Computed values

1. Co3Ge2 in P-6m2: DFT (PBEsol) net moment 0.4 μB per atom
2. V2S3Se in P-6m2, -1.5% biaxial strain in the (0001) plane: DFT-LDA net moment 0.1 μB per atom
3. Cu2 Na2 O6 Te1 in C2/m, #12, uniaxial strain ∥ [001]: +0.5%: DFT (PBEsol) net moment 0.0 μB per atom
4. SmCo2Al3 in P6/mmm: r2SCAN meta-GGA (remark: doubtful: the run may have ended in a false, metastable or unconverged electronic or spin state) net moment 1.3 μB per atom
5. Co8 Pd1 Ru1 in P2/m, #10, -3% biaxial strain parallel to (010), zero out-of-plane strain: rev-vdW-DF2 net moment 1.1 μB per atom
6. Fe1 Mn1 Ni2 P2 in Pmn21, #31, uniaxial strain ∥ [100]: -2%: DFT (PBE) net moment 0.5 μB per atom
7. Mn2FeP12 in P-1: DFT (PBE) net moment 0.0 μB per atom
8. Mn4InAlB4 in Cmmm, spins alternating (100) planes: AM05 net moment 0.0 μB per atom